DD-PBE0 on HSE06 geometries run on 4H-silicon carbide (space group P63mc, #186), complex of vanadium replacing Si and P replacing C, 4H polytype, charge +1, spin 1/2, on the quasi-cubic site of C and the quasi-cubic site of Si, about Cs symmetry, nucleus: Si with 4 C at 1.86 to 1.93 Å, 2.69 Å from the atom with the most spin, mean of 2 alike (remark: the isotropic part lacks core polarization) finished: Si-29 contact hyperfine constant = -29.7 MHz, anisotropic ²⁹Si hyperfine constant b (A∥ = a + 2b) = -1.21 MHz
optB88-vdW//rev-vdW-DF2 run on dissociation of adsorbed SiH2I2 into adsorbed SiH2I and adsorbed I on the Si-terminated (011) surface of IrSi (b < a < c setting) precovered with 19.1 Ir per nm², 1.57 nm² of surface per periodic cell (remark: the same calculation in rev-vdW-DF2 missed its lab check on clean surfaces' barriers; the surface itself rearranges; the saddle is mainly another motion than the bond's breaking; the clean surface's value is doubtful) finished: change in transition-state energy from the clean surface, with both energies relative to the gas = -0.69 eV
ωB97M-V//ωB97X-D3(BJ) run on gas-phase oxidative insertion of Rh(Me-amd)(CO) into CH4 to form RhH(Me-amd)(CH3)(CO), Me-amd: N,N'-dimethylacetamidinate (remark: this method missed its lab check on transition metals' reaction enthalpies) finished: ΔH_rxn at 298 K = -17.2 kJ mol⁻¹, reaction Gibbs free energy (T = 100 °C, p = 1 bar) = 32.3 kJ mol⁻¹, reaction Gibbs free energy (T = 200 °C, p = 1 bar) = 45.8 kJ mol⁻¹, reaction Gibbs free energy (T = 300 °C, p = 1 bar) = 59.1 kJ mol⁻¹, reaction Gibbs free energy (T = 400 °C, p = 1 bar) = 72.2 kJ mol⁻¹
HSE06 ΔSCF on r²SCAN+rVV10 geometries run on AlN(10-10) surface with every topmost Al capped by one NH2 and every topmost N by one H, N atom (in C3H10AlN2O; bonded to 2 H and N; accepting 2 H bonds from N) of the adsorbed product of the step N-AlMe(OiPr)* + N2H4 → N-Al(OiPr)(NHNH2)* + CH4 (earlier: AlMe2(OiPr) monomer binds at N-H and loses Me as CH4), surface coverage 1.08 nm⁻² (remark: not checked against measurements; the product may have lower forms) finished: N 1s binding energy shift relative to N bonded to 2 H and N in gas-phase N2H4 = -1.55 eV
ωB97M-V/SMD//B3LYP-D4 run on second transition state for aqueous F⁻ cleaving the Si-Si bond of the Si model cluster SiF3-Si(OH)3, 3 further explicit waters, etchant at 1 mol/L, associative path; at this point: Si-O forms and H transfer finished: Wiberg bond order (WBO) of the silicon–silicon bond to the leaving group = 0.73, charge of the central Si in Knizia's intrinsic atomic orbital scheme = 1.67 e, IAO charge on the leaving Si = 1.29 e, Wiberg bond index of the forming Si–O bond = 0.43
DD-PBE0 on HSE06 geometries run on antiferrodistortive strontium titanate, Cr replacing Ti, charge 0, spin 1, about C1 symmetry, nucleus: O with 1 Ti at 1.89 Å, 1 Cr at 1.97 Å and 2 Sr at 2.69 to 2.70 Å, 1.97 Å from the atom with the most spin (remark: some of the distortion may be the host's own) finished: a_iso(¹⁷O) = 1.71 MHz, uniaxial hyperfine constant b of the oxygen-17 nucleus (A∥ = a + 2b) = 1.57 MHz, ¹⁷O quadrupole coupling constant = -2.63 MHz, site spin magnetisation (Voronoi-cell integration) = 0.027 electrons
r2SCAN run on amorphous In2O3 (a-In2O3), O atom (bonded to 3 In at 2.10 to 2.17 Å), defect-free quenched configuration #7 (remark: such values missed their lab check; a learned potential made the glass) finished: C_Q (e²qQ/h) of ¹⁷O = 1.90 MHz, electric field gradient asymmetry parameter = 0.33
r²SCAN with HSE06 band edges + a polaron self-interaction correction run on hafnium silicate (HfSiO4) (space group I41/amd, #141), Pt replacing Hf (remark: spin-orbit coupling matters here, and is left out; less sure for a partly filled d or f shell; the host's gap may be too narrow) finished: E(1+/0) - E_VBM = 1.16 eV, E_CBM - E(1+/0) = 6.08 eV
PBEsol on HSE06 geometries run on beta-Ga2O3 (space group C2/m), Rh on Ga's site, charge +2, spin 1, on the Ga site with 6 O at a mean 2.00 Å, about Cs symmetry, nucleus: Ga with 6 O at 1.91 to 2.10 Å, 3.12 Å from the atom with the most spin, mean of 2 alike (remark: the isotropic part lacks core polarization) finished: isotropic hf interaction constant a of ⁶⁹Ga = -12.6 MHz, Ga-69 dipolar hyperfine constant A_dip (A∥ = A_iso + 2A_dip) = 0.29 MHz
DD-RSH-CAM run on YAG (YAG) (space group Ia-3d, #230), Cd replacing Y (remark: the host's gap may be too wide; this method missed its lab check) finished: E(0/1-) - E_VBM = 2.20 eV, E_CBM - E(0/1-) = 5.88 eV
r²SCAN+rVV10//rev-vdW-DF2 run on the reaction HI* → H* + I* on Mo(110) precovered with 1.7 C6H6 per nm², 1.75 nm² cell (remark: the same calculation in rev-vdW-DF2 missed its lab check on clean surfaces' barriers; any barrier to entering the layer is left out) finished: ETS relative to the gas-phase reactant = -0.95 eV
r²SCAN+rVV10 run on freestanding (111)-oriented Hf0.5Zr0.5O2 thin film 6 cation layers thick, cut from the ferroelectric orthorhombic Pca2_1 phase, polar axis c, Hf and Zr in alternate planes, with 1 × (OH⁻ added on the positive face and H⁺ added on the negative face), doped with 1 Sr for Hf and 1 O vacancy per 45 Å² cell, dopants in the outermost cation layer at the polarization's positive face (remark: not checked against measurements; includes a lasting rearrangement of the host; sensitive to the arrangement of H; the k-mesh can miss a band edge) finished: ionisation energy EI on the P+ side = 5.98 eV, IE of the P⁻ face = 6.29 eV, electron affinity (positive polarization face) = 1.58 eV, electron affinity of the negative polar surface = 1.89 eV, theoretical band gap Eg (counting any surface states) = 4.39 eV
HSE06-D3(BJ)//r²SCAN+rVV10 run on β-Si3N4(0001) terminated with 6.0 NH2 and 6.0 NH groups per nm², reaction N-SiH(NMe2)2* + N → N-SiH(NMe2)(NMeCH2)* + NH (hydrogen abstraction by a radical; following N-H* + SiH(NMe2)3 → N-SiH(NMe2)2* + HNMe2; the grafted Si is bonded to one NH of the surface), calculated in a cell of 1.50 square nanometers finished: theoretical band gap of the thin slab before the reaction step (surface states included) = 4.16 eV, position of the slab's highest filled level on the vacuum scale prior to the reaction step = -5.01 eV, slab LUMO energy relative to vacuum before the reaction step = -0.84 eV, theoretical thin-slab band gap including surface states at the transition state = 2.50 eV, theoretical gap between the highest occupied and lowest unoccupied levels of the reacted thin slab (surface states included, any gaseous product removed) = 2.71 eV, E_HOMO (slab, vs. vacuum, after reaction, any gas product removed) = -3.69 eV
B3LYP-D4/C-PCM run on wet-etch step in which aqueous F⁻ breaks the Al-O bond of the Al2O3 cluster model AlCl2(H2O)-OAl(OH)2(H2O), explicit solvation by 3 further H2O, 1 mol dm⁻³ etchant, mechanism in which the metal first coordinates the new ligand (remark: this method missed its lab check; the metal has fewer neighbors than in many solids, so may react far more easily than its film; the metal may hold too few waters; ωB97M-V's barriers on metals are below measured ones; forms with a further bridge, which can be much lower, were left out) finished: Gibbs energy change at 25 °C on going from the structure at the foot of the ωB97M-V barrier to the one at its top = 37.1 kJ mol⁻¹
TASK run on O vacancy near the interface of HfO2/SiO2 on Si(001) (model 2), interface 3 (2nd SiO2/HfO2) + 4.6 Å into a-HfO2, site with 3 bonded Hf (remark: one site in one model; one charge is only metastable; the glass itself may hold the carrier; a lower structure may be missing; the same calculation in HSE06 missed its lab check) finished: +2/0 trap level above the silicon valence band edge = 1.39 eV
HSE06 run on diamond cubic silicon (space group Fd-3m, #227), complex of a substitutional Te dopant and a substitutional Ga dopant, charge 0, spin 1/2, about C3v symmetry, nucleus: Si with 4 Si at 2.36 Å, 4.48 Å from the atom with the most spin, mean of 3 alike, the lower in isotropic coupling's size of 2 such (remark: the cell is far too small for this state; sensitive to the k-mesh; the isotropic part lacks core polarization) finished: smallest-magnitude principal value of the ²⁹Si hyperfine tensor = -13.0 MHz, ²⁹Si hyperfine parameter A2 (principal values ordered by magnitude) = -13.0 MHz, largest-magnitude principal value of the ²⁹Si hyperfine tensor = -13.5 MHz
transition-state theory with Eckart tunneling on ωB97M-V//ωB97X-D3(BJ) run on gas-phase formation of WH2(CH3)4 and SiH3CH3 from WH(CH3)5 and SiH4 via ligand exchange (remark: not checked against measurements) finished: decadic logarithm of the reaction rate constant in cm³ per molecule per second at 100 °C in the high-pressure limit = -19.9, decadic logarithm of the reaction rate constant in cm³ per molecule per second at 200 °C in the high-pressure limit = -18.8, decadic logarithm of the reaction rate constant in cm³ per molecule per second at 300 °C in the high-pressure limit = -18.1, decadic logarithm of the reaction rate constant in cm³ per molecule per second at 400 °C in the high-pressure limit = -17.5
r2SCAN run on amorphous In-Ga oxide (In:Ga = 2:1), In atom (bonded to 6 O at 2.06 to 2.46 Å), defect-free, quenched sample 7 (remark: such values missed their lab check, which had only other elements; a learned potential made the glass; the sign means little, as η is near 1) finished: ¹¹⁵In nuclear quadrupole coupling constant (C_Q) = -211 MHz, electric field gradient asymmetry parameter = 0.91
RPBE//rev-vdW-DF2 run on AlH2I* → AlHI* + H* step on the (101) face of Al/Cu-terminated θ-CuAl2 finished: transition-state energy relative to the adsorbed reactant = 0.19 eV, ETS relative to the gas-phase reactant = -0.91 eV
r²SCAN+rVV10 + harmonic transition-state theory on rescaled r²SCAN geometries and vibrations run on vanadium aluminum carbide (V2AlC) (space group P63/mmc, #194), interstitial B diffusion, fastest diffusion direction, in the (001) plane, p(B2H6) = p(H2) = 1 bar, assuming a dilute solution and no compound formation (remark: not checked against measurements) finished: log₁₀[Φ/(atoms m⁻¹ s⁻¹)] at 100 °C = -5.6, log₁₀[Φ/(atoms m⁻¹ s⁻¹)] at 400 °C = 9.1, log₁₀[Φ/(atoms m⁻¹ s⁻¹)] at 800 °C = 16.0
r²SCAN+rVV10//rev-vdW-DF2 run on Al(CH3)3 on Al/Co-terminated CoAl(110) in the presence of preadsorbed chlorine (6.6 × 10¹⁴ atoms/cm²), 0.91 nm² of surface per periodic cell (remark: the same calculation in rev-vdW-DF2 missed its lab check on clean surfaces; an adsorbed state may be short-lived; it may split as it lands; the slab's lower magnetic state isn't used; it binds differently on the clean surface) finished: shift in adsorption energy vs. the clean surface (positive if weaker) = 1.18 eV
HSE06 run on sapphire (alumina), complex of a vacancy on the O sublattice and Zn replacing Al, charge 0, spin 1/2, about C1 symmetry, nucleus: O with 3 Al at 1.80 to 1.94 Å and 1 Zn at 2.17 Å, 2.17 Å from the atom with the most spin finished: a_iso(¹⁷O) = -23.6 MHz, uniaxial hyperfine constant b of the oxygen-17 nucleus (A∥ = a + 2b) = -5.13 MHz, site spin magnetisation (Voronoi-cell integration) = 0.031 electrons, s-projected spin magnetization within the atom's PAW sphere = 0.003 electrons, p-projected spin magnetization within the atom's PAW sphere = 0.024 electrons
RPBE//rev-vdW-DF2 run on SiHCl3* → SiHCl2* + Cl* on CsCl-type RuSi(110), Ru/Si termination, 6.2 CO per nm² precoverage, 0.97 nm² of surface per periodic cell (remark: DFT didn't follow the whole path; the reactant is unbound in this method, so this means little) finished: transition-state energy relative to the adsorbed reactant = 2.09 eV
LC-ωPBE-D3(BJ)/SMD//B3LYP-D4 run on aqueous cleavage of the Hf-O bond of Hf(OH)3-OY(OH)2(H2O) (a cluster model of doped or mixed HfO2) by HF, explicit solvation by 3 further H2O, 1 mol dm⁻³ etchant, mechanism in which the metal first coordinates the new ligand (remark: this method missed its lab check; includes the metal's uptake of water; the metal may hold too few waters; forms with a further bridge, which can be much lower, were left out) finished: ΔG of the reactant complex vs. separated reactants (25 °C) = -123.3 kJ mol⁻¹, ΔG(separated reactants → TS2) for Hf–O bond cleavage with transfer of hydrogen at 25 °C = -102.0 kJ mol⁻¹, G_rel of the product complex (25 °C, reference: infinitely separated reactants) = -132.8 kJ mol⁻¹
transition-state theory on RPBE with r²SCAN+rVV10's prefactor run on single Sb adatom at a close-packed step on vicinal Al(100) (remark: the same calculation in r2SCAN+rVV10 missed its lab check on barriers) finished: terrace site-to-site jump frequency per path at 25 °C = 88 s⁻¹, terrace site-to-site jump frequency per path at 100 °C = 10000 s⁻¹, terrace site-to-site jump frequency per path at 250 °C = 2.4e+06 s⁻¹, terrace site-to-site jump frequency per path at 400 °C = 5e+07 s⁻¹
HSE06 on r²SCAN+rVV10 geometries run on rock-salt Al0.67Sc0.33N co-doped with 8.33 at.% Zn and 8.33 at.% Ti (cation basis), stress-free, Al24Sc16Ti4Zn4N48 SQS supercell, one configuration (remark: not checked against measurements) finished: valence-band maximum relative to that of the wurtzite phase, aligned at the anions = 1.06 eV, conduction band minimum relative to that of the wurtzite phase, anion-aligned = -0.69 eV
HSE06 on r²SCAN+rVV10 geometries run on WSe2 (6 layers) in stacking configuration AbA→BcB→CaC→AbA→BcB→AbA, stacking listed bottom to top, anions in uppercase (remark: not checked against measurements) finished: share of the CBM partial charge density in layer 5 from the bottom = 4 %, share of the CBM partial charge density in layer 6 from the bottom = 1 %
DD-PBE0 on HSE06 geometries run on monoclinic hafnium oxide, Be replacing Hf, charge -1, spin 1/2, about C1 symmetry, nucleus: Hf with 7 O at 2.03 to 2.24 Å, 2.24 Å from the atom with the most spin (remark: this charge is never the stable one) finished: site spin magnetisation (Voronoi-cell integration) = -0.005 electrons
r²SCAN on HSE06 geometries run on rutile GeO2 (space group P42/mnm), N on O's site next to N on O's site, charge 0, spin 1, about C2h symmetry, nucleus: O with 3 Ge at 1.88 to 1.92 Å, 2.69 Å from the atom with the most spin, mean of 4 alike finished: ¹⁷O quadrupole coupling constant = 7.63 MHz, site spin magnetisation (Voronoi-cell integration) = 0.020 electrons
ωB97M-V//ωB97X-D3(BJ) run on the gas-phase dissociation Zr(NCO)(NMe2)3⁺ → Zr(NMe2)3⁺ + NCO (remark: not checked against measurements) finished: 0 K dissociation energy = 3.28 eV
rev-vdW-DF2//r²SCAN+rVV10 run on CoCp(CO)2 adsorbed on hydroxylated wurtzite ZnO(0001), with 5.6 bridging OH per nm², associative (non-dissociative) adsorption at 0.92 nm⁻² (remark: not checked against measurements; the slab has an unscreened polarization field; a bond of the surface opens) finished: ΔE_ads (negative means binding) = -1.57 eV
r²SCAN+rVV10 run on amorphous InGaZnO4 surface with 6.9 OH groups per nm², loss peak (mostly the O-H stretch of hydrogen-bonded OH bonded to two Zn) in the infrared difference spectrum (after less before, reacting groups only, field normal to the surface, 20 cm-1 line width) of the step O-H* + O-WF5* → (O)2WF4* + HF (earlier: WF6 binds at O-H and loses F as HF), cell covering 1.2 square nanometres (remark: such values missed their lab check in r2SCAN+rVV10; one small patch, and a learned potential made the glass; the product may have lower forms) finished: harmonic frequency = 3700 cm⁻¹